Compound, Space group, System, Theory, Computed band-gap energy [eV], expt.
orthorhombic Mg1 Mn2 N1 P1, Cmcm, -, DFT-PBEsol, 0.0, -
cubic Fe, Fm-3m, ++−− spin pattern, DFT-HSE06, 0.0, "Fe (Im-3m): band gap 0 eV (a metal, no gap)"
tetragonal Ca2 O5 Ti2, P4/mmm, -, PBEsol+U, 0.0, -
rhombohedral Bi6 O12 W1, R-3, -, DFT-HSE06, 3.5, -